First-principles data

Task: estimate the PBEsol result for a neutral Li interstitial in Na2Te3Mo3O16 in C2 (24-atom cell, from the pure elements).
Answer: formation energy -1.40 eV

Task: estimate the r²SCAN+D3(BJ)-ATM result for a neutral Ga vacancy in GaAlAsSb in P-4m2 (32-atom cell, from the pure elements).
Answer: formation energy 3.03 eV

Q: What does PBEsol give for a neutral missing tellurium atom (VTe) (next to 6 Ge) in rhombohedral Sn<sub>2</sub>Ge<sub>2</sub>STe<sub>3</sub> in R3m, no. 160 (32-atom host supercell, chemical potentials taken from the elemental phases)?
A: The formation energy is 2.62 eV.

Task: estimate the r2SCAN result for the neutral nitrogen interstitial (N<sub>i</sub>) in tetragonal Co<sub>2</sub>PtNi in P4/mmm, no. 123 (32-atom host supercell, chemical potentials taken from the elemental phases).
Answer: formation energy 0.71 eV

Task: estimate the HSE06 result for a neutral native oxygen interstitial (O<sub>i</sub>) in ferrous pseudobrookite (iron dititanate) (48-atom host supercell, chemical potentials taken from the elemental phases) (remark: doubtful: it includes the strain energy of another functional's geometry).
Answer: formation energy 0.97 eV

Q: What does HSE06 give for a neutral missing arsenic atom (VAs) (site 1 of 2) in hexagonal Y<sub>4</sub>As<sub>3</sub>Te in P6<sub>3</sub>/mmc, no. 194 (48-atom host supercell, chemical potentials taken from the elemental phases) (remark: doubtful: it includes the strain energy of another functional's geometry)?
A: The formation energy is 4.04 eV.

Q: What does HSE06 give for the neutral hydrogen interstitial (H<sub>i</sub>) in monoclinic tin sesquiselenide (Sn<sub>2</sub>Se<sub>3</sub>) in Cc, no. 9 (30-atom cell, Se-rich growth conditions) (remark: doubtful: it includes the strain energy of another functional's geometry)?
A: The formation energy is 1.01 eV.

Task: estimate the PET-OMAD-S (machine-learned potential) result for neutral antisite platinum on the aluminum sublattice (PtAl) in tetragonal Y<sub>2</sub>PtAl in P4/mmm, no. 123 (32-atom host supercell, chemical potentials taken from the elemental phases).
Answer: formation energy -1.31 eV

Task: estimate the optB86b-vdW result for neutral antisite tellurium on the tungsten sublattice (TeW) in monoclinic NbWS<sub>3</sub>Te in Pm, no. 6 (36-atom host supercell, chemical potentials taken from the elemental phases) (remark: doubtful: it includes the strain energy of another functional's geometry).
Answer: formation energy 3.61 eV

Q: What does r2SCAN give for a neutral In-on-Al antisite (site 1 of 2) in InGa5Al2Sb8 in P1 (32-atom cell, from the pure elements)?
A: The formation energy is 0.23 eV.

Q: What does MS-PBEl give for a neutral missing copper atom (VCu) in orthorhombic Cs<sub>2</sub>AgCuO<sub>4</sub> in Amm2, no. 38 (32-atom host supercell, chemical potentials taken from the elemental phases) (remark: doubtful: it includes the strain energy of another functional's geometry)?
A: The formation energy is 4.36 eV.

Task: estimate the PBEsol+D3(BJ) result for a neutral missing nitrogen atom (VN) (site 4 of 4) in monoclinic SrMg<sub>3</sub>SnN<sub>4</sub> in Cm, no. 8 (27-atom host supercell, chemical potentials taken from the elemental phases) (remark: doubtful: it includes the strain energy of another functional's geometry).
Answer: formation energy 3.04 eV

Q: What does PBEsol give for a neutral Pt-on-Sn antisite (site 2 of 3) in Ca2RhPt3Sn4 in P-4m2 (30-atom cell, from the pure elements)?
A: The formation energy is 0.65 eV.

Task: estimate the LAK result for a neutral native lead interstitial (Pb<sub>i</sub>) in monoclinic PbSnSSe in P2/m, no. 10 (32-atom host supercell, chemical potentials taken from the elemental phases) (remark: doubtful: it includes the strain energy of another functional's geometry).
Answer: formation energy 2.97 eV

Q: What does r²SCAN+SOC give for a neutral missing tungsten atom (VW) in orthorhombic HfWSi in Pnma, no. 62 (24-atom host supercell, chemical potentials taken from the elemental phases) (remark: doubtful: it includes the strain energy of another functional's geometry)?
A: The formation energy is 2.28 eV.

Q: What does rVV10 give for a neutral H vacancy in AuTeH in P-1 (36-atom cell, from the pure elements)?
A: The formation energy is 1.18 eV.

Task: estimate the PBEsol result for a neutral missing tellurium atom (VTe) in tetragonal Sc<sub>5</sub>SbTe<sub>4</sub> in I4/m, no. 87 (30-atom host supercell, chemical potentials taken from the elemental phases).
Answer: formation energy 2.98 eV

Q: What does r2SCAN give for a neutral Ti vacancy in Ti2IrRh9 in P4/mmm (48-atom cell, from the pure elements)?
A: The formation energy is 4.66 eV.

Task: estimate the r2SCAN result for a neutral Zn-on-Al antisite (4-fold site) in La2Pd4ZnAl3 in C222 (30-atom cell, from the pure elements).
Answer: formation energy 0.48 eV

Task: estimate the r2SCAN result for neutral antisite palladium on the silver sublattice (PdAg) in tetragonal NbPd<sub>9</sub>Ag<sub>2</sub> in P4/mmm, no. 123 (24-atom host supercell, chemical potentials taken from the elemental phases).
Answer: formation energy 0.00 eV

Q: What does OFR2 give for a neutral missing nickel atom (VNi) in tetragonal Zr<sub>2</sub>RhNiCu<sub>2</sub>In<sub>2</sub> in P-4m2, no. 115 (32-atom host supercell, chemical potentials taken from the elemental phases) (remark: doubtful: it includes the strain energy of another functional's geometry)?
A: The formation energy is 1.14 eV.

Q: What does r²SCAN+D3(BJ) give for a neutral missing tin atom (VSn) (site 1 of 3) in tetragonal Sr<sub>2</sub>Pd<sub>3</sub>InSn<sub>4</sub> in P-4m2, no. 115 (30-atom host supercell, chemical potentials taken from the elemental phases)?
A: The formation energy is 1.90 eV.

Task: estimate the HSE06 result for a neutral missing zirconium atom (VZr) in tetragonal ScZr<sub>2</sub>Zn<sub>3</sub> in P4/mmm, no. 123 (24-atom host supercell, chemical potentials taken from the elemental phases) (remark: doubtful: it includes the strain energy of another functional's geometry).
Answer: formation energy 2.21 eV

Q: What does PBEsol give for a neutral missing sodium atom (VNa) (site 1 of 5) in triclinic Na<sub>4</sub>NiTeO<sub>6</sub> in P-1, no. 2 (48-atom host supercell, chemical potentials taken from the elemental phases)?
A: The formation energy is 2.30 eV.